Simulation summary

1. tetragonal K2AlH5 in P4/mmm, Pb(Al), site fraction 1/4: MGGAC net spin moment of the cell 0.963 μB, largest spin moment on one atom 0.207 μB
2. calcite-type FeBO3 in R-3c, B(Fe) (q = 0), supercell of 40 atoms: r2SCAN+rVV10 net spin moment of the cell 5 μB, largest spin moment on one atom 3.912 μB
3. LiSrCuF6 in P312, O substituting for F, 1 in 18: r2SCAN+rVV10 net spin moment of the cell 7 μB, largest spin moment on one atom 1.240 μB
4. rhombohedral SrBi2ZrO6 in R3, Bi(Sr) (q = 0), supercell of 40 atoms: TASK net spin moment of the cell 0.995 μB, largest spin moment on one atom 0.425 μB
5. monoclinic Ti3Ni4Si4 in C2/m, Mn(Ti) (6-fold site), site fraction 1/9: r²SCAN (remark: doubtful: the moment doesn't fit the electron count, so bands are partly filled on this k-mesh) net spin moment of the cell 3.352 μB, largest spin moment on one atom 3.710 μB
6. rhombohedral NiCO3 in R-3c, O(i) (q = 0), supercell of 40 atoms: LAK (remark: not the ground state) net spin moment of the cell 16 μB, largest spin moment on one atom 1.734 μB
7. cubic Ru3Sn7 in Im-3m, Fe(Sn) (7-fold site), site fraction 1/28: DFT-LDA (remark: doubtful: the moment doesn't fit the electron count, so bands are partly filled on this k-mesh) net spin moment of the cell 3.739 μB, largest spin moment on one atom 3.032 μB
8. monoclinic Ca2GeS4 in P21, As(S) (site 3 of 4), site fraction 1/16: r²SCAN net spin moment of the cell 1 μB, largest spin moment on one atom 0.392 μB
9. Li2VGeO5 in P4/nmm, Sn substituting for Ge, 1 in 4: r2SCAN+rVV10 net spin moment of the cell 4 μB, largest spin moment on one atom 0.774 μB
10. monoclinic FrCuCl3 in C2/c, V(Cu) (q = 0), supercell of 30 atoms: GGA-PBEsol net spin moment of the cell 3 μB, largest spin moment on one atom 0.463 μB
11. monoclinic ZnCN2 in C2, Ga(C), site fraction 1/8: r2SCAN+D3(BJ)-ATM net spin moment of the cell 1 μB, largest spin moment on one atom 0.623 μB
12. monoclinic Ba2Cu2SSe2 in C2/m, Pb(Cu), site fraction 1/8: r2SCAN+rVV10 net spin moment of the cell 1 μB, largest spin moment on one atom 0.158 μB